Relaxed structures from a DFT study of interstitial F in InAl3As4 (P-43m)

They can include metastable forms and reference structures, such as a clean host or a free molecule. Learned potentials proposed many of the starting structures, and made any amorphous part.

A periodic cell (Al18As24FIn6, atomic moments summing to 0.5 μB), relaxed in r2SCAN with forces of up to 0.31 eV/Å left:
49
Lattice="-5.7807 -5.7807 5.7807 -5.7807 5.7807 5.7807 -5.7807 0 -11.5614" pbc="T T T"
As -7.247 1.53 -7.332
Al -8.597 -2.706 -5.926
In -5.754 -0.002 -5.824
Al -8.641 2.881 -5.793
As -10.546 -3.595 -4.875
As -7.262 -1.476 -4.278
As -10.034 1.511 -4.292
As -13.009 4.307 -4.273
F -9.901 -5.411 -3.413
Al -11.659 -2.727 -2.92
Al -8.664 0.011 -2.897
Al -2.92 -0.007 -2.931
Al -5.748 2.85 -2.887
Al -11.52 2.88 -2.883
As -7.31 -4.295 -1.516
As -15.805 -1.473 -1.49
As -10.059 -1.487 -1.52
As -4.269 -1.519 -1.517
As -13.062 1.525 -1.512
As -7.268 1.484 -1.495
As -10.041 4.069 -1.316
Al -8.683 -2.89 -0.016
In -11.565 0.008 0.009
In -5.753 -0.01 -0.006
Al -8.614 2.773 0.125
As -10.052 -4.286 1.471
As -13.014 -1.568 1.505
As -7.309 -1.478 1.478
As -4.272 1.557 1.461
As -7.256 4.276 1.527
As -10.066 1.451 1.569
Al -2.859 0.088 2.799
Al -5.814 -2.846 2.867
Al -8.666 -0.013 2.921
Al -11.571 2.874 2.89
Al -5.75 2.911 2.91
Al -14.335 -0.324 3.14
As -4.269 -1.38 4.144
As -7.354 -4.255 4.196
As -10.068 -1.5 4.271
As -7.277 1.525 4.27
In -5.818 -5.745 5.707
Al -8.675 -2.855 5.752
In -11.555 0.014 5.783
In -5.768 0.016 5.764
Al -8.639 2.918 5.784
As -7.392 -1.374 7.264
As -10.089 1.571 7.27
Al -8.736 0.092 8.669

A periodic cell (Al36As48FIn12, charge -1), relaxed in r2SCAN with forces of up to 0.13 eV/Å left:
97
Lattice="5.7807 11.5614 5.7807 5.7807 5.7807 -11.5614 -5.7807 11.5614 -5.7807" pbc="T T T"
As 1.272 18.872 -15.821
Al 0.064 14.497 -14.436
As 1.639 15.928 -13.187
As 4.274 24.654 -13.06
As 4.282 18.906 -12.995
Al 2.895 8.677 -11.572
In 0.012 11.587 -11.57
Al -2.872 14.462 -11.559
Al 2.887 14.49 -11.617
In 0.076 17.317 -11.634
Al 2.878 20.259 -11.532
As 4.267 10.096 -10.092
As 1.522 13.104 -10.081
As 4.271 15.846 -10.068
As -1.473 15.867 -10.096
As 1.497 18.856 -10.053
As 4.281 21.645 -10.052
Al 2.895 5.777 -8.666
Al 0.028 8.674 -8.685
Al 2.894 11.581 -8.705
Al 8.666 11.595 -8.666
Al 0 14.465 -8.705
Al 5.773 14.461 -8.688
Al 2.884 17.342 -8.68
Al 5.789 20.244 -8.681
Al 2.907 23.144 -8.664
Al 5.685 8.713 -8.641
As -1.473 13.051 -7.356
As 4.253 7.28 -7.257
As 1.56 10.036 -7.316
As 7.277 10.063 -7.296
As 4.269 13.082 -7.301
As 1.498 15.841 -7.285
As 7.291 15.838 -7.298
As 4.276 18.857 -7.31
As 1.511 21.632 -7.29
As 7.289 21.63 -7.296
As 4.296 24.665 -7.3
In 0.005 5.8 -5.78
Al 2.886 8.653 -5.757
In 0.027 11.534 -5.829
In 5.772 11.567 -5.791
Al 2.888 14.45 -5.778
Al 8.666 14.455 -5.769
In 11.495 17.321 -5.818
In 0.006 17.381 -5.793
In 5.787 17.352 -5.8
Al 2.903 20.238 -5.793
Al -2.72 14.213 -5.535
F -1.731 12.985 -4.363
As -1.462 10.003 -4.316
As 4.273 10.064 -4.276
As 1.505 13.068 -4.286
As 7.28 13.066 -4.274
As 4.287 15.845 -4.293
As 10.049 15.821 -4.265
As 7.302 18.84 -4.287
As 1.528 18.865 -4.272
As 4.299 21.614 -4.299
As 1.519 7.269 -4.246
As -1.478 15.928 -4.247
Al -2.719 11.814 -3.144
Al 0.067 2.915 -2.854
Al 2.891 5.728 -2.868
Al -2.864 5.783 -2.895
Al 0.001 8.652 -2.891
Al 5.778 8.678 -2.893
Al 2.886 11.575 -2.901
Al -0.02 14.463 -2.89
Al 5.782 14.459 -2.893
Al 2.904 17.338 -2.895
Al 0.011 20.244 -2.889
Al 2.911 23.116 -2.914
As -1.486 7.275 -1.497
As 4.262 7.3 -1.525
As 1.501 10.067 -1.513
As 4.271 13.081 -1.513
As 1.527 15.841 -1.507
As 7.283 15.839 -1.502
As 4.287 18.857 -1.534
As 1.519 21.628 -1.503
As 1.64 4.167 -1.425
In 0.074 5.733 -0.052
Al 2.888 8.678 -0.006
In -0.001 11.574 0.001
In 5.785 11.582 -0.005
Al 2.912 14.47 0.01
In 0.014 17.35 -0.011
Al 2.907 20.217 -0.006
As 1.497 7.3 1.498
As 4.285 10.063 1.494
As 1.516 13.079 1.5
As 7.303 13.07 1.499
As 4.315 15.837 1.518
As 1.519 18.845 1.505
Al 2.892 11.568 2.875
As 4.264 13.089 4.237

A periodic cell (Al36As48FIn12, charge +1), relaxed in r2SCAN with forces of up to 0.16 eV/Å left:
97
Lattice="5.7807 11.5614 5.7807 5.7807 5.7807 -11.5614 -5.7807 11.5614 -5.7807" pbc="T T T"
F 1.775 17.924 -15.021
Al 0.025 14.434 -14.439
Al 3.075 17.064 -14.203
As 1.508 15.709 -12.929
In 5.77 11.611 -11.558
In 0.013 17.348 -11.555
Al 2.869 20.212 -11.566
In 5.767 23.126 -11.571
Al 2.914 14.364 -11.471
As 4.166 10.154 -10.106
As -1.52 15.841 -10.069
As 7.26 18.861 -10.077
As 4.253 21.616 -10.085
As 1.468 13.047 -10.008
As 7.295 13.073 -10.044
As 4.289 15.825 -10.043
As 1.508 18.842 -10.045
Al 5.624 8.847 -8.664
Al 5.786 14.447 -8.652
Al -0.007 14.475 -8.676
Al 2.889 17.324 -8.669
Al 8.614 17.329 -8.718
Al 5.75 20.233 -8.691
Al 2.877 23.11 -8.682
Al 2.83 11.58 -8.623
As 9.949 18.901 -7.387
As 4.287 7.282 -7.313
As 1.49 10.031 -7.269
As 7.277 10.053 -7.301
As -1.492 13.054 -7.307
As 4.268 13.067 -7.284
As 1.497 15.838 -7.277
As 7.284 15.838 -7.274
As 4.258 18.85 -7.299
As 1.496 21.616 -7.289
As 7.244 21.633 -7.31
As 4.249 24.639 -7.311
Al -2.773 14.565 -5.889
Al 2.901 8.657 -5.782
In 0.02 11.573 -5.769
In 5.781 11.57 -5.773
Al 2.894 14.456 -5.78
Al 8.681 14.459 -5.771
In 0.015 17.368 -5.783
In 5.768 17.353 -5.791
Al 2.888 20.238 -5.788
Al 8.609 20.249 -5.805
In 5.758 23.145 -5.792
As -4.689 13.528 -4.734
As 1.523 7.263 -4.286
As -1.458 10.012 -4.288
As 4.281 10.045 -4.283
As 1.525 13.065 -4.27
As 7.291 13.077 -4.274
As -1.478 15.847 -4.264
As 4.273 15.845 -4.285
As 10.087 15.853 -4.264
As 1.512 18.864 -4.272
As 7.275 18.857 -4.279
As 4.272 21.627 -4.286
Al 2.897 5.78 -2.903
Al 0.038 8.636 -2.892
Al 5.777 8.665 -2.89
Al 2.897 11.542 -2.892
Al 0.022 14.434 -2.894
Al 5.774 14.456 -2.901
Al 2.88 17.335 -2.9
Al 8.661 17.348 -2.907
Al -0.007 20.237 -2.901
Al 5.764 20.235 -2.896
Al 2.881 23.126 -2.911
As 1.454 4.286 -1.521
As -1.515 7.289 -1.526
As 4.262 7.284 -1.51
As 1.509 10.047 -1.506
As -1.498 13.066 -1.507
As 4.266 13.071 -1.525
As 1.494 15.841 -1.51
As 7.279 15.848 -1.52
As -1.513 18.861 -1.514
As 4.245 18.862 -1.524
As 1.509 21.628 -1.508
Al 2.893 8.669 0.002
In 0.006 11.545 0.004
In 5.771 11.568 -0.016
Al 2.879 14.446 -0.018
Al 8.658 14.459 -0.016
In 5.769 17.359 -0.027
Al 2.877 20.222 0.009
As 4.272 10.066 1.496
As 7.282 13.071 1.493
As 4.264 15.848 1.47
As 1.505 18.837 1.504
Al 5.756 14.451 2.84
Al 2.889 5.783 2.89
Al 2.886 17.328 2.883
In 5.624 11.533 5.605

A periodic cell (Al36As48FIn12, atomic moments summing to 0.5 μB), relaxed in r2SCAN with forces of up to 0.22 eV/Å left:
97
Lattice="5.7807 11.5614 5.7807 5.7807 5.7807 -11.5614 -5.7807 11.5614 -5.7807" pbc="T T T"
As 1.15 19.376 -16.183
F 1.73 16.904 -15.605
Al 2.893 11.553 -14.441
Al 0.017 14.449 -14.42
Al 2.948 16.905 -14.384
Al 2.899 23.138 -14.431
As 4.121 18.787 -13.212
As 4.281 13.059 -13.052
As 4.279 24.656 -13.054
As 1.495 15.685 -12.876
In 5.697 17.357 -11.634
Al 2.863 20.199 -11.593
In 5.782 23.136 -11.553
In 5.79 11.56 -11.544
In 0.016 17.347 -11.534
Al 2.922 14.362 -11.442
As 4.197 10.118 -10.064
As -1.493 15.813 -10.059
As 7.225 18.833 -10.104
As 4.257 21.6 -10.094
As 1.475 13.034 -9.994
As 7.292 13.069 -10.035
As 4.293 15.84 -10.034
As 1.512 18.853 -10.034
As 7.296 24.631 -10.037
Al 2.898 5.776 -8.67
Al -2.896 11.557 -8.656
Al 2.89 17.332 -8.655
Al 8.623 17.343 -8.71
Al 5.761 20.23 -8.691
Al 2.881 23.098 -8.679
Al 5.682 8.812 -8.612
Al 2.842 11.561 -8.625
Al -0.002 14.452 -8.646
Al 5.792 14.456 -8.646
As 9.982 18.867 -7.352
As 4.286 7.283 -7.281
As 1.493 10.031 -7.264
As 7.275 10.095 -7.258
As -1.51 13.066 -7.266
As 4.257 13.077 -7.283
As 1.497 15.846 -7.263
As 7.286 15.845 -7.267
As 4.265 18.857 -7.285
As 1.5 21.618 -7.271
As 7.261 21.618 -7.297
As 4.254 24.617 -7.305
Al -2.84 14.594 -5.87
Al -2.867 8.669 -5.753
Al 2.905 8.67 -5.773
In 0.017 11.567 -5.756
In 5.778 11.606 -5.752
Al 2.889 14.458 -5.767
Al 8.685 14.474 -5.754
In 0.017 17.389 -5.77
In 5.777 17.357 -5.773
In 11.518 17.384 -5.815
Al 2.895 20.239 -5.766
Al 8.646 20.234 -5.793
In 5.769 23.132 -5.784
Al 2.887 26 -5.783
As 1.559 7.251 -4.297
As -1.323 9.906 -4.276
As 4.286 10.064 -4.272
As 1.516 13.07 -4.256
As 7.296 13.089 -4.251
As 4.279 15.838 -4.273
As -1.489 15.877 -4.276
As 10.085 15.857 -4.262
As 7.292 18.851 -4.262
As 4.278 21.627 -4.268
As 1.516 18.871 -4.25
Al 2.928 5.781 -2.927
Al 0.11 8.579 -2.851
Al 5.782 8.678 -2.877
Al 2.893 11.549 -2.877
Al -0.043 14.419 -2.908
Al 5.783 14.462 -2.874
Al 2.874 17.319 -2.89
Al 5.769 20.221 -2.886
Al 0.015 20.257 -2.864
As 1.489 4.336 -1.576
As 4.265 7.298 -1.507
As 1.514 10.058 -1.476
As 4.266 13.076 -1.506
As 1.461 15.818 -1.516
As 7.288 15.847 -1.493
As 4.248 18.839 -1.518
As 1.513 21.638 -1.467
Al 2.899 8.676 0.026
In 5.778 11.576 0.005
Al 2.859 14.447 -0.009
In 5.769 17.351 -0.004
As 4.285 10.064 1.515
As 7.291 13.069 1.52
As 4.255 15.838 1.486
Al 5.758 14.453 2.872

A periodic cell (Al36As48FIn12, charge -1), relaxed in r2SCAN:
97
Lattice="5.7807 11.5614 5.7807 5.7807 5.7807 -11.5614 -5.7807 11.5614 -5.7807" pbc="T T T"
Al 0 14.46 -14.437
As 4.254 18.858 -13.082
As 4.263 24.634 -13.077
As 4.193 13.05 -13.036
As 1.465 15.866 -13.04
In 5.78 5.797 -11.559
In -0.011 11.583 -11.554
Al 2.85 14.464 -11.563
In 5.768 17.37 -11.564
Al 2.884 20.236 -11.565
In 5.773 23.139 -11.562
Al 2.876 8.675 -11.535
In 5.735 11.534 -11.549
In -0.077 17.315 -11.492
As 7.274 13.069 -10.062
As 4.271 15.84 -10.067
As 1.502 18.852 -10.068
As 4.269 21.631 -10.054
As 4.247 10.041 -10.01
As 1.475 13.104 -10.044
As 7.284 18.86 -10.04
As 7.276 24.628 -10.043
As -1.629 15.928 -9.927
Al 5.803 8.652 -8.684
Al 2.854 11.581 -8.676
Al 8.655 11.57 -8.683
Al 5.777 14.447 -8.679
Al -0.061 14.488 -8.678
Al 2.876 17.339 -8.68
Al 8.662 17.342 -8.654
Al 5.765 20.234 -8.663
Al 0.018 20.254 -8.687
Al 2.895 23.142 -8.656
Al 8.643 23.112 -8.654
Al -2.895 11.559 -8.649
As 4.306 7.277 -7.321
As 1.468 10.096 -7.305
As 7.283 10.06 -7.292
As -1.497 13.049 -7.271
As 4.255 13.08 -7.297
As 1.487 15.843 -7.293
As 7.266 15.841 -7.28
As 4.249 18.853 -7.29
As 10.027 18.857 -7.275
As 1.504 21.639 -7.287
As 7.26 21.609 -7.267
As 4.26 24.663 -7.268
Al 2.925 8.714 -5.893
In 5.769 11.568 -5.796
Al -2.89 14.424 -5.782
Al 2.869 14.458 -5.789
Al 8.666 14.454 -5.785
In 5.759 17.349 -5.779
In -0.009 17.357 -5.79
Al 2.875 20.24 -5.777
Al 2.904 2.934 -5.72
Al -2.856 8.693 -5.716
In -0.05 11.508 -5.711
As 1.527 7.317 -4.528
As 4.265 10.062 -4.294
As -4.245 13.045 -4.265
As 1.496 13.075 -4.283
As 7.285 13.063 -4.284
As -1.516 15.845 -4.287
As 4.262 15.835 -4.274
As 10.057 15.835 -4.286
As 7.273 18.838 -4.264
As 1.495 18.855 -4.269
As 4.263 21.625 -4.279
As -1.423 9.944 -4.146
Al -2.867 11.504 -2.894
Al 2.893 11.585 -2.897
Al -0.011 14.454 -2.897
Al 5.788 14.451 -2.899
Al 2.873 17.345 -2.892
Al 8.674 17.334 -2.892
Al 0.011 20.244 -2.866
Al 5.768 20.236 -2.892
Al 2.624 6.033 -2.727
Al 0.243 8.418 -2.728
F 1.368 7.157 -1.772
As 1.47 4.211 -1.465
As 4.327 7.349 -1.499
As 1.537 10.128 -1.48
As 4.277 13.088 -1.509
As 1.492 15.839 -1.503
As 7.294 15.817 -1.517
As 4.234 18.868 -1.521
As 1.519 21.614 -1.469
In 5.744 17.32 -0.071
Al 2.907 8.7 0.006
In 5.775 11.573 0.008
Al 2.889 14.461 0.009
As 4.286 10.073 1.538
As 7.286 13.064 1.519
As 4.277 15.845 1.515
Al 5.773 14.435 2.905

A periodic cell (Al36As48FIn12, charge +1), relaxed in r2SCAN:
97
Lattice="5.7807 11.5614 5.7807 5.7807 5.7807 -11.5614 -5.7807 11.5614 -5.7807" pbc="T T T"
In 0.009 17.356 -17.325
Al 0.029 14.461 -14.457
Al 2.901 23.124 -14.435
As 4.254 13.07 -13.066
As 1.514 15.847 -13.053
In 0.023 11.574 -11.559
In 5.761 11.57 -11.57
In -0.014 17.352 -11.572
In 5.768 17.361 -11.56
Al 2.891 20.23 -11.567
Al 2.887 8.672 -11.542
Al 2.888 14.456 -11.546
As -1.504 15.727 -10.175
As 4.284 10.058 -10.051
As 4.277 15.847 -10.055
As 4.295 21.595 -10.071
As 1.521 13.07 -10.034
As 7.277 13.054 -10.042
As 1.507 18.841 -10.047
Al 0.027 8.667 -8.653
Al 5.793 8.674 -8.671
Al -2.877 11.548 -8.663
Al 2.893 11.546 -8.658
Al -0.02 14.436 -8.677
Al 5.768 14.453 -8.662
Al 2.901 17.346 -8.658
Al 5.797 20.226 -8.668
Al 0.145 20.384 -8.71
Al 2.946 23.13 -8.707
Al 8.672 23.103 -8.667
Al 8.653 17.341 -8.639
As 4.274 7.29 -7.304
As 1.519 10.05 -7.259
As 7.282 10.065 -7.279
As -1.505 13.064 -7.283
As 4.256 13.078 -7.289
As 7.285 15.817 -7.279
As 1.482 15.852 -7.295
As 10.025 18.829 -7.265
As 4.283 18.853 -7.287
As 7.291 21.611 -7.277
As 4.312 24.61 -7.332
As 1.59 21.687 -7.236
Al 2.877 25.934 -5.859
Al 2.907 8.646 -5.777
Al -2.871 8.666 -5.76
In 0.01 11.564 -5.771
In 5.777 11.58 -5.788
Al -2.89 14.438 -5.79
Al 8.684 14.449 -5.772
Al 2.882 14.459 -5.779
In 5.794 17.347 -5.779
Al 2.952 20.24 -5.755
In 0.169 17.318 -5.606
As 1.506 7.271 -4.271
As -1.483 10.052 -4.268
As 4.279 10.055 -4.272
As -4.253 13.069 -4.258
As 1.511 13.076 -4.267
As 7.3 13.06 -4.276
As 4.284 15.838 -4.286
As 10.072 15.834 -4.275
As -1.512 15.85 -4.288
As 7.297 18.839 -4.261
As 4.317 21.629 -4.258
As 1.618 18.897 -4.17
Al 2.679 5.474 -3.123
Al -0.008 8.646 -2.877
Al -2.874 11.548 -2.884
Al 2.894 11.563 -2.886
Al 5.783 14.443 -2.909
Al 0.005 14.46 -2.888
Al 8.678 17.323 -2.891
Al 2.953 17.326 -2.84
Al 0.032 20.237 -2.839
F 3.858 6.293 -2.108
As 1.417 4.194 -1.496
As 1.493 10.06 -1.509
As -1.51 13.079 -1.518
As 4.269 13.076 -1.519
As 1.511 15.842 -1.503
As 7.28 15.821 -1.52
As -1.499 18.851 -1.505
As 4.303 18.86 -1.484
As 1.526 21.63 -1.471
As 4.702 7.752 -1.055
In 5.79 11.611 -0.003
Al 2.885 14.445 -0.001
In 0.012 17.347 0.004
In 5.777 17.321 -0.007
Al 2.807 8.802 0.132
As 4.331 10.097 1.55
As 1.516 13.057 1.51
As 7.302 13.062 1.519
As 4.27 15.824 1.5
As 1.523 18.841 1.513
Al 5.725 14.391 2.882

A periodic cell (Al36As48FIn12, charge +1), relaxed in r2SCAN with forces of up to 0.14 eV/Å left:
97
Lattice="5.7807 11.5614 5.7807 5.7807 5.7807 -11.5614 -5.7807 11.5614 -5.7807" pbc="T T T"
F 1.846 17.916 -15.105
Al 0.022 14.437 -14.441
Al 3.089 17.054 -14.198
As 1.503 15.719 -12.935
In 5.772 11.612 -11.557
In 0.011 17.351 -11.55
Al 2.872 20.212 -11.562
In 5.768 23.126 -11.569
Al 2.911 14.372 -11.473
As 4.176 10.145 -10.106
As -1.517 15.838 -10.067
As 7.264 18.863 -10.075
As 4.254 21.618 -10.08
As 7.284 24.62 -10.056
As 1.47 13.046 -10.01
As 7.296 13.074 -10.044
As 4.29 15.826 -10.042
As 1.509 18.843 -10.043
Al 5.629 8.841 -8.653
Al 5.787 14.447 -8.651
Al -0.006 14.472 -8.672
Al 2.89 17.325 -8.667
Al 8.617 17.329 -8.718
Al -0.001 20.228 -8.667
Al 5.752 20.233 -8.689
Al 2.877 23.112 -8.681
Al 2.836 11.578 -8.627
As 9.948 18.904 -7.388
As 4.284 7.284 -7.307
As 1.489 10.038 -7.27
As 7.28 10.053 -7.296
As -1.498 13.055 -7.302
As 4.269 13.066 -7.283
As 1.5 15.838 -7.276
As 7.284 15.839 -7.274
As 4.26 18.85 -7.298
As 1.498 21.618 -7.286
As 7.245 21.635 -7.308
As 4.248 24.64 -7.31
Al -2.791 14.575 -5.897
Al 2.901 8.666 -5.782
In 0.017 11.574 -5.764
In 5.784 11.572 -5.772
Al 2.895 14.455 -5.778
Al 8.68 14.459 -5.772
In 0.015 17.364 -5.781
In 5.769 17.353 -5.788
Al 2.889 20.238 -5.786
Al 8.609 20.248 -5.803
In 5.757 23.146 -5.791
As -4.697 13.53 -4.732
As 1.529 7.265 -4.292
As -1.446 10.001 -4.283
As 4.285 10.049 -4.282
As 1.525 13.065 -4.268
As 7.291 13.079 -4.273
As -1.486 15.844 -4.267
As 4.274 15.844 -4.283
As 10.082 15.855 -4.263
As 1.512 18.863 -4.272
As 7.273 18.859 -4.275
As 4.27 21.63 -4.285
Al 2.9 5.785 -2.908
Al 0.047 8.631 -2.891
Al 2.899 11.543 -2.891
Al 0.017 14.434 -2.896
Al 5.776 14.458 -2.897
Al 2.882 17.336 -2.9
Al 8.66 17.351 -2.904
Al -0.005 20.236 -2.897
Al 5.763 20.239 -2.895
Al 2.878 23.127 -2.908
As 1.454 4.301 -1.534
As -1.513 7.295 -1.52
As 4.266 7.284 -1.509
As 1.51 10.048 -1.503
As -1.498 13.064 -1.503
As 4.266 13.072 -1.522
As 1.491 15.842 -1.513
As 7.279 15.851 -1.517
As -1.512 18.861 -1.511
As 4.246 18.864 -1.523
As 1.509 21.628 -1.503
Al 2.896 8.668 0.002
In 0.009 11.546 0.009
In 5.771 11.568 -0.014
Al 2.877 14.449 -0.02
Al 8.658 14.459 -0.014
In 5.768 17.362 -0.026
Al 2.879 20.223 0.014
As 4.274 10.063 1.497
As 7.281 13.073 1.496
As 4.259 15.853 1.47
Al 5.754 14.457 2.839
Al 2.89 5.784 2.891
Al 2.887 17.334 2.887
In 5.617 11.534 5.604

A periodic cell (Al18As24FIn6, charge +1), relaxed in r2SCAN with forces of up to 0.30 eV/Å left:
49
Lattice="-5.7807 -5.7807 5.7807 -5.7807 5.7807 5.7807 -5.7807 0 -11.5614" pbc="T T T"
F -8.055 0.679 -7.719
As -10.077 4.225 -7.251
As -6.852 1.944 -6.796
Al -8.692 -2.947 -5.77
In -11.584 5.735 -5.745
In -5.657 -0.093 -5.61
Al -8.734 3.021 -5.586
As -7.332 -1.533 -4.255
As -10.089 1.457 -4.253
As -10.064 -4.326 -4.244
As -13.099 -1.543 -4.236
Al -5.819 -2.921 -2.865
Al -11.443 -2.781 -2.928
Al -8.66 0.013 -2.863
Al -11.602 2.834 -2.859
Al -2.906 -0.082 -2.816
Al -14.483 -0.038 -2.847
Al -5.77 2.877 -2.819
As -4.326 -1.561 -1.465
As -13.086 1.454 -1.472
As -7.31 1.509 -1.485
As -10.078 4.236 -1.492
As -7.293 -4.286 -1.439
As -10.008 -1.486 -1.429
In -11.564 0.003 0.045
In -5.849 -0.041 -0.009
Al -8.693 2.864 0.044
Al -8.661 -2.922 0.066
As -7.304 -1.533 1.549
As -4.353 1.463 1.494
As -7.304 4.238 1.544
As -10.006 -4.282 1.624
As -13.037 -1.448 1.628
As -10.072 1.491 1.551
Al -3.187 -0.317 2.694
Al -5.871 -3.007 2.912
Al -8.7 -0.042 2.916
Al -5.819 2.835 2.93
Al -14.469 0.019 2.989
As -7.335 -4.362 4.336
As -4.409 -1.66 4.321
As -10.054 -1.532 4.334
As -7.316 1.443 4.292
Al -8.689 -2.951 5.817
In -11.581 -0.048 5.817
In -5.825 -0.05 5.797
Al -8.719 2.799 5.78
As -10.089 1.448 7.322
As -7.307 4.168 7.255

A periodic cell (Al36As48FIn12, charge +1), relaxed in r2SCAN with forces of up to 0.19 eV/Å left:
97
Lattice="5.7807 11.5614 5.7807 5.7807 5.7807 -11.5614 -5.7807 11.5614 -5.7807" pbc="T T T"
Al 2.627 17.052 -14.679
Al 2.894 11.555 -14.442
Al 2.893 23.122 -14.445
F 3.538 18.033 -13.531
As 4.274 13.065 -13.062
As 1.395 15.737 -13.06
As 4.262 24.64 -13.076
Al 2.881 14.434 -11.574
In -0.01 17.359 -11.572
In 5.782 23.179 -11.554
Al 2.903 8.674 -11.533
In -0.001 11.578 -11.541
In 5.787 11.566 -11.548
Al 2.867 20.4 -11.396
As 4.26 15.847 -10.073
As 1.518 18.849 -10.055
As 4.297 10.056 -10.039
As 1.521 13.07 -10.037
As -1.495 15.856 -10.045
As 7.363 18.9 -9.969
As 4.329 21.711 -9.956
As 7.296 24.639 -10.039
Al 5.778 8.643 -8.658
Al 0.02 8.684 -8.672
Al 2.901 11.552 -8.662
Al 0.01 14.462 -8.672
Al 5.782 14.458 -8.675
Al 2.899 17.349 -8.658
Al 5.702 25.948 -8.679
Al 8.705 17.337 -8.627
Al 5.801 20.248 -8.61
Al 2.853 23.146 -8.609
As 4.252 7.292 -7.283
As 7.298 10.04 -7.282
As 1.508 10.067 -7.271
As -1.508 13.073 -7.308
As 4.276 13.077 -7.297
As 1.507 15.846 -7.283
As 7.276 15.845 -7.284
As 4.272 18.856 -7.28
As 10.057 18.871 -7.275
As 1.491 21.603 -7.267
As 7.302 21.635 -7.247
As 4.229 24.624 -7.245
In 0.011 5.798 -5.775
Al 2.886 8.678 -5.764
In -0.012 11.581 -5.794
In 5.78 11.57 -5.785
Al -2.885 14.424 -5.788
Al 8.649 14.446 -5.781
Al 2.902 14.457 -5.788
In 11.523 17.319 -5.811
In -0.002 17.355 -5.789
In 5.784 17.353 -5.772
Al 2.893 20.233 -5.766
Al 2.882 2.909 -5.747
As 1.514 7.292 -4.254
As -1.497 9.996 -4.344
As 4.282 10.065 -4.277
As -4.311 13.049 -4.311
As 1.521 13.06 -4.279
As 7.282 13.063 -4.265
As -1.512 15.833 -4.282
As 4.284 15.83 -4.277
As 10.035 15.824 -4.282
As 1.507 18.843 -4.269
As 7.296 18.846 -4.264
As 4.282 21.618 -4.27
Al 0.14 14.592 -2.961
Al 0.014 2.894 -2.871
Al 2.891 5.775 -2.873
Al -0.015 8.657 -2.886
Al 5.777 8.671 -2.886
Al 2.906 11.565 -2.88
Al 5.787 14.456 -2.882
Al 8.666 17.328 -2.883
Al 2.929 17.36 -2.908
Al -0.004 20.23 -2.9
Al 2.889 23.11 -2.89
As 1.512 4.276 -1.482
As 4.265 7.298 -1.507
As 1.496 10.063 -1.515
As 4.276 13.076 -1.503
As 7.284 15.838 -1.49
As 1.563 15.894 -1.454
As 4.297 18.848 -1.531
As 1.497 21.608 -1.512
As -1.055 13.535 -1.072
Al 2.894 8.677 0.007
In 5.783 11.572 0.011
Al 2.939 14.46 0.027
Al 2.883 20.19 -0.045
In 0.152 11.52 0.149
As 1.514 7.295 1.513
As 4.275 10.068 1.507
As 7.288 13.068 1.525
As 4.303 15.853 1.523

A periodic cell (Al18As24FIn6, charge +1), relaxed in HSE06 with forces of up to 0.31 eV/Å left:
49
Lattice="-5.7807 -5.7807 5.7807 -5.7807 5.7807 5.7807 -5.7807 0 -11.5614" pbc="T T T"
As -7.259 -1.478 -10.041
As -7.274 1.509 -7.309
Al -8.538 -2.751 -5.899
In -5.751 0.008 -5.815
Al -8.66 2.89 -5.782
As -10.462 -3.8 -4.744
As -7.245 -1.474 -4.274
As -10.043 1.508 -4.293
F -9.769 -5.174 -3.464
Al -11.72 -2.701 -2.882
Al -8.664 0.012 -2.901
Al -2.922 -0.016 -2.936
Al -11.513 2.894 -2.894
Al -5.757 2.854 -2.895
As -7.257 -4.266 -1.491
As -15.82 -1.484 -1.5
As -10.054 -1.501 -1.531
As -4.271 -1.501 -1.508
As -13.032 1.502 -1.525
As -7.274 1.492 -1.506
As -10.029 4.158 -1.387
In -0.147 -0.024 -0.166
Al -8.681 -2.894 -0.01
In -11.529 0.01 -0.004
In -5.773 -0.004 -0.015
Al -8.628 2.812 0.078
As -10.056 -4.285 1.474
As -13.002 -1.543 1.477
As -7.307 -1.476 1.472
As -10.049 1.464 1.542
As -4.292 1.509 1.497
As -7.263 4.286 1.505
Al -5.828 -2.865 2.85
Al -8.667 -0.015 2.915
Al -2.895 0.033 2.864
Al -11.536 2.882 2.885
Al -5.773 2.906 2.891
Al -14.243 -0.256 3.124
As -7.382 -4.228 4.193
As -10.079 -1.501 4.272
As -4.323 -1.472 4.251
As -7.286 1.528 4.267
Al -8.722 -2.875 5.769
In -11.54 0.009 5.795
In -5.794 0.051 5.771
Al -8.656 2.915 5.777
As -7.391 -1.392 7.238
As -10.081 1.563 7.273
Al -8.734 0.078 8.67

A periodic cell (Al18As24FIn6, net moment 1 μB), relaxed in HSE06 with forces of up to 0.39 eV/Å left:
49
Lattice="-5.7807 -5.7807 5.7807 -5.7807 5.7807 5.7807 -5.7807 0 -11.5614" pbc="T T T"
As -7.263 -1.467 -10.06
As -7.279 1.539 -7.298
Al -8.621 -2.691 -5.885
In -11.554 0.058 -5.78
In -5.76 0.057 -5.787
Al -8.635 2.929 -5.756
As -10.418 -3.702 -4.634
As -7.266 -1.424 -4.276
As -10.049 1.551 -4.272
Al -5.815 -2.879 -2.896
Al -2.881 -0.016 -2.896
Al -8.664 0.056 -2.883
Al -11.543 2.922 -2.862
Al -11.669 -2.69 -2.834
As -7.417 -4.303 -1.629
As -15.823 -1.452 -1.473
As -4.295 -1.497 -1.504
As -10.058 -1.427 -1.486
As -13.092 1.542 -1.501
As -7.26 1.526 -1.48
As -10.063 4.15 -1.311
Al -8.687 -2.879 -0.032
In -5.765 0.018 0.007
In -11.563 0.067 0.018
Al -8.629 2.827 0.122
As -9.994 -4.3 1.491
As -12.87 -1.618 1.498
As -7.305 -1.475 1.471
As -4.275 1.56 1.482
As -7.239 4.3 1.516
As -10.065 1.488 1.58
F -15.597 -0.4 1.748
Al -2.874 0.072 2.828
Al -11.446 -2.953 2.925
Al -5.821 -2.844 2.873
Al -8.662 -0.001 2.92
Al -5.746 2.932 2.914
Al -14.378 -0.405 2.968
As -7.334 -4.237 4.243
As -4.3 -1.387 4.191
As -10.057 -1.47 4.306
As -7.278 1.544 4.273
In -11.627 0.057 5.718
In -5.805 -5.717 5.758
Al -8.667 -2.837 5.785
Al -8.668 2.925 5.783
As -10.127 1.562 7.244
As -7.356 -1.366 7.28
Al -8.756 0.091 8.666
